Simulation summary

Ba2MgAl3Ge4 (P-4m2), neutral vacant Ge site (site 2 of 3), 30-atom cell; HSE06; DOS near EF (about ±0.4 eV): 0.206 states/eV per atom
Ba2MgPd4Sb3 (P-4m2), neutral interstitial B atom, 30-atom cell; HSE06; DOS near EF (about ±0.4 eV): 0.319 states/eV per atom
hcp Fe (P63/mmc), Co substituting for Fe, 1 in 36; MS0; DOS near EF (about ±0.4 eV): 0.800 states/eV per atom; spin polarization near EF: -58.68 %; total magnetic moment per cell: 96.62 μ_B; largest local spin magnetic moment μ_spin: 2.721 μ_B
Ir2AuZn3 (Cmmm); r2SCAN+SOC; DOS near EF (about ±0.4 eV): 0.225 states/eV per atom
niobium monoxide (Pm-3m), substitutional Mn impurity at the Nb site, 1 in 12; HSE06; DOS near EF (about ±0.4 eV): 0.240 states/eV per atom; spin polarization near EF: 12.16 %; total magnetic moment per cell: 3.671 μ_B; largest local spin magnetic moment μ_spin: 3.983 μ_B
Zr3Sc3Sn2 (Fmmm); SCAN; DOS near EF (about ±0.4 eV): 1.170 states/eV per atom
Ga8N3P3Sb2 (Cm); PBEsol; DOS near EF (about ±0.4 eV): 0.125 states/eV per atom
TiRu3P2 (Pmc21); r2SCAN+D3(BJ); DOS near EF (about ±0.4 eV): 0.388 states/eV per atom